Simulation summary

Q: What does r2SCAN meta-GGA give for GeTiCSn [P3m1]?
A: The V/N is 18.6 Å^3/atom.